We ran PET-MAD-S 1.6+D3(BJ) (machine-learned potential) on ScVO4 (space group P2/c) (-2.4% uniaxial strain along [010], other dimensions held) and found that its strain energy per atom is 3.811 meV/atom and its uniaxial stress σ (positive in tension) is -5.328 GPa.
We ran r²SCAN on Co2CuNb (space group #123) (in the NbRh2Cu lattice) and found that its computed electronic band gap is 0.00 eV.
We ran r²SCAN on Cr3Ru (space group #71) and found that its average volume per atom is 12.0 Å³/atom.
We ran vdW-DF3-opt2 on NSnV3 (space group #221) and found that its average volume per atom is 12.8 Å³/atom.
When Al2As2Ga3P3 (space group #160) is calculated with HSE06 (remark: doubtful: it includes the strain energy of another functional's geometry), the enthalpy of formation is -0.57 eV/atom.
We ran MS2 on ordered In0.25Al0.75As (space group #121) (remark: doubtful: it includes the strain energy of another functional's geometry) and found that its enthalpy of formation is -0.50 eV/atom.
When GaMgNbOs (space group #216) is calculated with PBEsol, the average volume per atom is 15.2 Å³/atom.
We ran PBEsol on AlGaGe2Sr (space group #119) and found that its min. optical phonon freq. at Γ (imag. as negative) is 73.33 1/cm.